First-principles data

| Crystal | System | Method | Remark | ν̃_harm [cm⁻¹] |
|---|---|---|---|---|
| Si(100)-(2×1), with one H on each dimer atom | band of the Si-H stretch of SiH bonded to Ru and three Si (one mode per cell) at the reacting site after the step Si-H* + RuCp2 → Si-Ru(C5H5)* + CpH, 1.2 nm² cell | PBEsol | the product may have lower forms | 1957 |
| amorphous SiO2 surface with 4.1 OH groups per nm² | band of the Si-O stretch of OH bonded to Si (mixed with the motion of the slab's own bonds; one mode per cell) at the reacting site after the step O-H* + SiPh(OMe)3 → O-SiPh(OMe)2* + MeOH, A_cell = 1.5 nm² | PBEsol | such values missed their lab check in r2SCAN+rVV10; one small patch, and a learned potential made the glass; the product may have lower forms | 951 |